## amorphous InGaZnO₄ quenched at 3 K/ps, Zn atom (bonded to 3 O; to 4 O without the defect; 3.22 Å from the defect) at interstitial H (charge -1; as a hydroxyl; nearest metals Ga at 2.4 Å, Ga at 2.5 Å, Zn at 2.5 Å, Ga at 2.8 Å and In at 2.8 Å)
r²SCAN results
remark: such values missed their lab check; a learned potential made the glass; the structure isn't a minimum in HSE06; metals trap two of the electrons, and in HSE06 such forms are almost never as stable as charge +1; includes a lasting rearrangement of the glass
⁶⁷Zn NQCC (C_Q): 17.7 MHz
EFG tensor asymmetry: 0.69

## gas-phase reaction SnH2Br2 → SnH2Br + Br
ωB97M-V//PBE0-D3(BJ) results
reaction enthalpy for bond cleavage at 298 K: 315.1 kJ mol⁻¹
Gibbs energy change on reaction at 298 K and 1 bar: 274 kJ mol⁻¹
Gibbs energy change on reaction at 500 K and 1 bar: 245 kJ mol⁻¹
Gibbs energy change on reaction at 700 K and 1 bar: 217 kJ mol⁻¹

## δ′-Ti₂N, structure optimized with r2SCAN
r²SCAN results
mean Fermi velocity vF: 3.47 ×10⁵ m/s

## p(2×1)-O/W(110) (0.5 ML, threefold hollow), surface W atom (bonded to 14 W; 3.4 Å below the surface's top heavy atom; one of 16 alike)
r2SCAN on r2SCAN+rVV10 geometries results
ground-state Bader charge of W: 0.04 e
final-state partial charge on W from Bader analysis, including the charge of the core hole: -0.65 e
peak-to-peak variation of the initial-state tungsten 4f7/2 shift among like atoms: 0.05 eV

## HfO₂ + 3.12 at.% Ba (cation basis), orthorhombic Pbca, antipolar, with 1.56% of O sites empty to balance the dopant charge, zero external stress, random alloy modelled by one Hf₃₁BaO₆₃ SQS
HSE06 on r2SCAN+rVV10 geometries results
remark: not checked against measurements
total energy difference with respect to the polar Pca2_1 polymorph: -15.7 meV per formula unit

## dissociation of adsorbed AlH₃(N(CH₃)₃) into adsorbed AlH₃ and adsorbed N(CH₃)₃ on Al-terminated Al₃Ta(110)
rev-vdW-DF2 results
remark: this method puts whole depositions too far uphill
reaction energy for separately adsorbed reactants and products: -0.23 eV

## Si₀.₅Ge₀.₅(100) 2×1 with a single H bonded to each dimer atom, etch step (*Ge)2SiH2 + H(g) → (*Ge)SiH3 + *Ge• (H• breaking the Si-Ge back bond, from the Si side; once the site has reacted with 1 H2), initial bond lengths at one Si site: Si–H 1.49 and 1.49 Å, Si–Ge 2.38 and 2.38 Å, cell area 1.22 nm²
r2SCAN+rVV10 results
remark: one random arrangement of the alloy
bond distance of the new Si–H bond in the final state: 1.49 Å

## amorphous In-Ga-Zn-O (In:Ga:Zn = 2:1:2), O atom (bonded to 2 In, 1 Ga and 1 Zn at 1.86 to 2.49 Å), defect-free, melt-quenched sample 3
LAK on r2SCAN geometries results
remark: such values missed their lab check; a learned potential made the glass
¹⁷O quadrupole coupling constant (C_Q): 2.94 MHz

## Cu [Fm3̄m], V_Cu–W_Cu complex, in the lowest-energy configuration along its migration path
RPBE results
remark: a rival form or path lies close; the same calculation in PBEsol missed its lab check
P_min, lowest principal value of the elastic dipole tensor Pij (P > 0 for expansion): 0.6 eV
intermediate eigenvalue of the elastic dipole tensor (positive for lattice expansion): 0.6 eV
largest principal value of the elastic dipole tensor (positive for lattice expansion): 1.0 eV

## YPtP [P6̄m2]
GGA-PBEsol results
a: 4.082 Å
c-axis length: 3.856 Å

## vacancy-compensated Al-doped Hf₀.₅Zr₀.₅O₂ (monoclinic, P21/c) with 6.25% Al on cation sites and 1.56% vacancies on O sites, lattice-matched to the polar phase's (001) plane under 0% biaxial strain, own minimum-energy orientation, cation disorder from a single Hf₁₅Zr₁₅Al₂O₆₃ SQS
r2SCAN+rVV10 results
remark: not checked against measurements
direction-averaged clamped-strain static permittivity: 18.2
ε⊥ at constant strain (long axis ∥ film normal, twofold axis in the film plane): 15.5
direction-averaged optical permittivity: 4.65
minimum principal value of the static relative permittivity tensor at fixed strain: 15.1
middle principal static relative permittivity at fixed strain: 19.2
maximum principal static dielectric constant, strain-clamped: 20.1

## unimolecular decomposition of GeHI₃(g) to GeHI₂(g) and I(g)
ωB97M-V//ωB97X-D3(BJ) results
remark: not checked against measurements
dissociation energy at 0 K: 2.43 eV

## wz-AlN:In (16.7 at.% of cations) with In in unbroken [0001] columns, unstrained Al₄₀In₈N₄₈ supercell
HSE results
remark: not checked against measurements
lattice constant a: 3.174 Å
unit-cell parameter c: 5.087 Å

## ferroelectric LiTaO3 [R3c], Y on Ta's site
HSE results
nearest-neighbour Y–O distance, charge state -2: 2.14 Å
magnitude of the Y displacement from its lattice site for defect charge -2: 0.02 Å

## neutral Sr atom interacting with a neutral Te atom in vacuum, lowest-energy state found, ratio of the interatomic potential to the unscreened nuclear repulsion
scalar-relativistic r2SCAN results
remark: not checked against measurements
Coulomb screening function at an internuclear distance of 1.3 Å: 0.00374
Coulomb screening function at an internuclear distance of 1.4 Å: 0.00280
Coulomb screening function at an internuclear distance of 1.5 Å: 0.00210
Coulomb screening function at an internuclear distance of 1.6 Å: 0.00156
Coulomb screening function at an internuclear distance of 1.8 Å: 0.000820
Coulomb screening function at an internuclear distance of 2 Å: 0.000332

## (111)-stacked superlattice of perovskite-structured SrTiO₃ and SrHfO₃, alternating 1 and 1 cation layers, zero-stress cell, space group P21/c, pseudocubic axes a ≤ b ≤ c, single domain, 0 K, constant strain
GGA-PBEsol results
remark: the same calculation in r2SCAN+rVV10 missed its lab check; omits the quantum motion that keeps real SrTiO3 non-polar
εr (E ⊥ layers, between ±1 MV/cm): 54.8
field-induced out-of-plane polarization at 1 MV/cm: 4.76 μC/cm2
stored energy density ∫E dP from 0 to 1 MV/cm normal to the layers: 2.37 J/cm³

## methylated a-SiO₂ (SiOCH model) with 2.8 Si-CH₃ and 1.4 OH per nm², reaction O-H* + Ru(PhEt)(Et-chd) → O-Ru(PhEt)(Et-chd·H)* (Ru(PhEt)(Et-chd) = (1-ethyl-1,4-cyclohexadiene)(ethylbenzene)ruthenium) at a full inhibitor layer of acetic acid (bound by AcOH + OH* → C2H3O2* + H2O; 0.7 per nm²), 1.45 nm² of surface per supercell
ωB97M-V//r2SCAN+rVV10 results
remark: not checked against measurements; one patch of a glass that a learned potential made; the slab may have a lower form
transition-state energy relative to the separated reactants: 1.04 eV
change in transition-state energy due to the inhibitor (inhibited − uninhibited, most favorable site on each): 0.55 eV
ΔE_rxn (separated reactants → adsorbed products): 0.05 eV

## bare Ru(0001), reaction Hf(MeCp)2Me(OMe) → Hf(MeCp)2(OMe)* + Me* (Hf(MeCp)2Me(OMe) = methoxo(methyl)bis(methylcyclopentadienyl)hafnium) at a full inhibitor layer of trimethoxy(propyl)silane (bound by Si(nPr)(OMe)3 → SiC6H15O3* + ½ H2; 1.9 per nm²), 1.57 nm² cell, gas at 10 Pa
transition-state theory on r2SCAN+rVV10 results
remark: not checked against measurements; an unconfirmed saddle; with estimated vibrations
log10 A (s⁻¹), reaction from the adsorbed state, 250 °C: 10.4
log10(k/s⁻¹) from the adsorbed state at 250 °C: -10.2

## regular Hf-O bond near the interface of orthorhombic Hf0.5Zr0.5O2(100) on amorphous SiO2, 0.2 Å into the orthorhombic Hf0.5Zr0.5O2 from interface 1, total charge 0, reaction: among the atoms of Hf-O + H2O, a step that breaks Hf-O, O-Si and O-H and forms O-H
HISS results
remark: one path at one site in one model; a more direct path may be much lower; not checked against measurements
apparent reaction barrier measured from the isolated neutral site and gaseous H₂O: 0.13 eV

## AlF(NH₂)⁻ + NH₂ channel of dissociative attachment to AlF(NH₂)₂ in the gas phase
B2GP-PLYP-D3(BJ)//ωB97X-D3(BJ) results
remark: not checked against measurements
thermodynamic threshold (T = 0 K): 3.20 eV

## SiH₄ on unpassivated, bare Ta(110), coverage 0.81 per nm², reacted: split into SiH (on Ta) and 3 × H (on Ta), 3 Si-H bonds opened
RPBE results
shortest Si-Ta bond length between adsorbate and surface: 2.56 Å

## CuAl2 [I4/mcm], free-standing 0.8 nm diameter [100] nanowire, 21 atoms per repeat, as Al14Cu7, 300 K, current along the wire
RPBE on rescaled r2SCAN geometries results
remark: not checked against measurements
conductance in the ballistic limit: 4.70 G₀
ballistic conductance per unit area: 0.695 ×10¹⁵ S/m²
ballistic conductance per unit area normalised by its bulk value: 0.737
conductivity ratio σ/σ_bulk assuming equal, constant relaxation times: 0.551

## clean Ir(111), S atom (bonded to 3 Ir of the surface) of reacted H2S (split into S (on Ir) and 2 × H (on Ir)), 0.98 nm⁻² coverage
r2SCAN+rVV10 results
remark: other products may be lower
min. S-Ir bond length (to surface): 2.27 Å
longest S–Ir bond length to the surface: 2.29 Å
height along the surface normal, measured from the adsorbate-free slab's topmost heavy atom: 1.7 Å

## reactant complex of the gas-phase reaction Hf(CH3O)(MeCp)2(CH3) + Si(OH)(NH2)3 → Hf(OSi(NH2)3)(MeCp)2(CH3) + CH3OH, singlet; second reactant: a molecular model of a silanol on nitride; surface modeled: silicon nitride
ωB97X-D3(BJ) results
distance between the Hf and O atoms whose bond is broken in the reaction: 1.97 Å
Mayer bond order of the Hf–O bond broken in the reaction: 0.88
distance between the H and O atoms whose bond is broken in the reaction: 0.98 Å
Mayer bond order of the H–O bond broken in the reaction: 0.84
hafnium–oxygen distance for the bond that the reaction forms: 3.92 Å
Mayer bond index of the Hf-O bond that the reaction creates: 0.05

## rock-salt TaC(001) / bcc Mo(110) junction, stacking from bottom to top, 5:7 coincidence cell, strain ≤ 0.6%, close-packed rows rotated by 9° from one crystal to the next
PBEsol + spin-orbit coupling + Landauer transport results
remark: the same calculation in r2SCAN missed its lab check on sharp joins of pure metals; an idealized interface
RA product: 1.50 fΩ m²
mean electron reflectivity (incidence from the lower TaC): 55.9 %
mean reflection coefficient for electrons arriving from the top Mo layer: 65.7 %
areal Landauer conductance: 0.4048 ×10¹⁵ S/m²

## 4H-SiC(0001) surface with each topmost Si atom terminated by one H, band of the antisymmetric Si-C stretch of CH3 bonded to Si (mixed with the rock of CH3 bonded to Si; 2 modes per cell) at the reacting site after the step Si-H* + SiMe3(NMe2) → Si-SiMe3* + HNMe2, computational cell 1.0 nm² in area
GGA-PBEsol results
remark: not checked against measurements; the product may have lower forms; rough, from few k-points
integrated IR absorption intensity per cell, summed over both in-plane polarisations: 24 km/mol

## surface reaction Pt(CH₂)_ad → Pt_ad + CH₂_ad on PtSi(011) (Si-terminated, b < a < c axis convention)
r2SCAN+rVV10//rev-vdW-DF2 results
remark: this method puts whole depositions too far uphill
reaction energy for separately adsorbed reactants and products: 0.27 eV

## F-terminated m-HfO₂(1̄11) (18.3 F nm⁻²), reaction HfI* + 3 F* → Hf vacancy + HfF3I(g) at a top Hf atom (originally bonded to already come out onto the surface, 6.3 Å from its site, and has 6 F), surface: rebuilt, cell area: 1.31 nm²
rev-vdW-DF2//r2SCAN+rVV10 results
remark: not checked against measurements; the surface has many rebuilt forms, and lower ones may exist; the surface is metastable, as it has a lower form
desorption energy of the etching product: 2.13 eV

## TiAl [P4/mmm], cleavage on the (111) plane, L10 structure
r²SCAN results
remark: this method missed its lab check; r2SCAN probably overstates the clean faces' magnetism; leaves out plastic flow and lattice trapping
Griffith K_Ic for the least tough crack-front direction: 0.84 MPa m^0.5
highest mode-I Griffith critical stress intensity KG among all crack-front directions: 0.85 MPa m^0.5

## the gas-phase reaction TiCp(NMe2)3 → TiCpH(NMe2)2 + MeN=CH2
transition-state theory on ωB97M-V//PBE0-D3(BJ) results
remark: not checked against measurements
base-10 logarithm of the high-pressure limiting rate constant (in s⁻¹) at 200 °C: -11.1
base-10 logarithm of the high-pressure limiting rate constant (in s⁻¹) at 300 °C: -7.0
base-10 logarithm of the high-pressure limiting rate constant (in s⁻¹) at 400 °C: -4.1

## Si₂H₆ adsorbed on the Si-terminated (112) surface of tetragonal WSi₂
RPBE//rev-vdW-DF2 results
remark: the same calculation in rev-vdW-DF2 missed its lab check
adsorption energy ΔE_ads (exothermic negative): 0.20 eV
formation energy referenced to gas-phase SiH₄ and H₂: 0.32 eV

## HI adsorption on Si(100)-2×1 with a single H on each atom of every dimer, adsorbed as the whole molecule, 0.85 per square nanometre
RPBE-D3//r2SCAN+rVV10 results
remark: not checked against measurements
adsorbate binding energy Eb (more negative = stronger binding): -0.18 eV